DFT results

Calculations on BaPtB2O6 (R-3) with r2SCAN yield a hole mass (in the ab plane) of 2.4 m_e and a hole mass (along c) of 2.7 m_e.